Calculated properties

When Ca2CdSO6 [R-3] is calculated with HSE06, the formation energy is -1.81 eV/atom. When ordered Cd0.8Mg0.2Te [Imm2] is calculated with PBEsol, the formation energy is -0.47 eV/atom. We ran SOGGA11 on Ga1 In3 Pd6 Tl2 [Cmmm] and found that its formation energy is -0.38 eV/atom. When Ni1 Rh1 Sc2 [P4/mmm] is calculated with LDA, the formation energy is -0.76 eV/atom. When Pd2 Re1 Ti3 [P4/mmm] is calculated with r²SCAN, the formation energy is -0.55 eV/atom. We ran PBEsol on TiAlC2 [P4/mmm] and found that its formation energy is -0.10 eV/atom. We ran AM05 on Au1 Ga1 V4 [Cmmm] (remark: doubtful: it includes the strain energy of another functional's geometry) and found that its formation energy is -0.09 eV/atom. When RhPtCu2Te8 [C2/m] is calculated with PBEsol, the formation energy is -0.23 eV/atom. We ran SevenNet-0 (machine-learned potential) on ordered Ba2Mg0.5Cd0.5 [P4/mmm] and found that its formation energy is -0.20 eV/atom. When VReS3Te [P3m1] is calculated with r²SCAN+D3(BJ), the formation energy is -0.61 eV/atom. When ordered TiSi0.5Sn0.5 [I-4m2] is calculated with optPBE-vdW, the formation energy is -0.30 eV/atom. When B2 Hf2 W1 [P4/mbm] is calculated with PET-MAD-S 1.6 (machine-learned potential), the formation energy is -0.66 eV/atom. When Ba2 Cu2 S1 Te2 [C2/m] is calculated with PBEsol, the formation energy is -1.13 eV/atom. When Ag1 Sb1 Sn2 [P4/mmm] is calculated with PBEsol, the formation energy is 0.07 eV/atom. When Ni6 Ta1 V1 [Cmmm] is calculated with SCAN+rVV10, the formation energy is -0.28 eV/atom. When Cs1 F6 Li4 Rb1 [Cmmm] is calculated with PET-MAD-S 1.6 (machine-learned potential), the formation energy is -3.05 eV/atom.